DFT results

| Crystal | Space group | Theory | Theoretical band gap [eV] |
|---|---|---|---|
| InGa2As3 (indium gallium arsenide) | #119 | hybrid DFT (HSE06) | 0.58 |